First-principles data

Within PBE, NbWV2O8 (Cmm2) ((100) biaxial strain, ε = -2.4%) is found to have a magnetic moment of 0.19 μB/atom.

Within r²SCAN, Ba3LaFeO6 (R-3c) is found to have a magnetic moment of 0.46 μB/atom.

Within PBE, InFeO3 (R-3) is found to have a magnetic moment of 0.00 μB/atom.

Within r²SCAN, BiCrNi2O6 (Ama2) is found to have a magnetic moment of 0.00 μB/atom.

Pb2FeTaO6 (P4/mmm) was studied in PBEsol (remark: not the ground state), where its magnetic moment equals 0.41 μB/atom.

Cu2Zn3O5 (Imm2) was studied in r²SCAN, where its magnetic moment equals 0.20 μB/atom.

Within PBE, W2CrO9 (P4/mmm) (at the lattice parameters of W2MoO9) is found to have a magnetic moment of 0.00 μB/atom.

Within r²SCAN, TlCoZrF7 (Cmcm) is found to have a magnetic moment of 0.30 μB/atom.

VPtTe4 (P2/m) (+2.25% shear strain between [100] and [010]) was studied in PBE+D3(BJ), where its magnetic moment equals 0.27 μB/atom.

Within PBEsol, Ni (Fm-3m) is found to have a magnetic moment of 0.58 μB/atom. As measured, it has a saturation moment per atom of 0.616 μB (extrapolated to 0 K).

Within SCAN, RuNi2Cd (Fm-3m) is found to have a magnetic moment of 0.72 μB/atom.

Within PBEsol, RbFe2Bi2 (I4/mmm) (magnetic moments reversed on every other (001) plane) is found to have a magnetic moment of 0.00 μB/atom.

Within optB88-vdW, Zr2CoRuNi2Si4 (C222) is found to have a magnetic moment of 0.05 μB/atom.

Within PBEsol, CaV4O8 (R-3m) is found to have a magnetic moment of 0.32 μB/atom.

CdMnSSe (P3m1) (magnetic moments reversed on every other (10-10) plane) was studied in HSE06, where its magnetic moment equals 0.00 μB/atom.

CrZr2N3 (I4/mmm) was studied in PBEsol, where its magnetic moment equals 0.45 μB/atom.

Tl2Pb2CrO6 (I4/mmm) was studied in PBE+rVV10L+U, where its magnetic moment equals 0.14 μB/atom.

Within vdW-DF-C09, HfV2O6 (C222) ((100) biaxial strain, ε = -2%) is found to have a magnetic moment of 0.22 μB/atom.

La4Mn3FeSi4 (Pmm2) ((001) biaxial strain, ε = +3%) was studied in PW91, where its magnetic moment equals 0.36 μB/atom.

Within PBEsol, V2STe2 (P-6m2) is found to have a magnetic moment of 0.24 μB/atom.

Co (Fm-3m) was studied in r²SCAN, where its magnetic moment equals 1.86 μB/atom. In the lab, it shows a saturation moment per atom of 1.7 μB (fcc, bulk phase value).

CoPtAl2 (P4/mmm) ((001) biaxial strain, ε = +1%) was studied in PBE, where its magnetic moment equals 0.18 μB/atom.

Within WC, MnCu3 (P4/mmm) (remark: not the ground state) is found to have a magnetic moment of 0.90 μB/atom.

Within r²SCAN, Na2MnSnO4 (Pmn21) is found to have a magnetic moment of 0.62 μB/atom.

Within PBEsol, CoCuNi (P3m1) is found to have a magnetic moment of 0.70 μB/atom.

Within HSE06, LaYCr2O6 (R3) (at 5 gigapascals) is found to have a magnetic moment of 0.00 μB/atom.

Within PBE, CrSi (P63/mmc) (magnetic moments reversed on every other (11-20) plane) is found to have a magnetic moment of 0.00 μB/atom.

Cd4MnS5 (R3m) (-3% biaxial strain in the (0001) plane) was studied in WC, where its magnetic moment equals 0.50 μB/atom.

MnFe2Pd3Ni6 (Pmm2) (+2.4% biaxial strain in the (001) plane) was studied in PBEsol, where its magnetic moment equals 1.21 μB/atom.

Fe (Im-3m) (+1.6% biaxial strain in (001), no Poisson relaxation) was studied in PBEsol, where its magnetic moment equals 2.08 μB/atom. In experiments on unstrained Fe (Im-3m), the saturation moment per atom is 2.22 μB (bulk).

Fe4Co5Ni (P4/mmm) (-1.5% uniaxial strain along [100]) was studied in r²SCAN, where its magnetic moment equals 2.12 μB/atom.

Within PBE, Mn2BiCl (P3m1) (at 3 GPa) is found to have a magnetic moment of 0.00 μB/atom.